compound; space group; system; method; lowest optical phonon at the zone centre (negative if imaginary) [cm⁻¹]
BaScSiF; P4/nmm, tetragonal; (100)-plane biaxial strain: +1.5%; MACE-MPA-0 (machine-learned potential); 56.06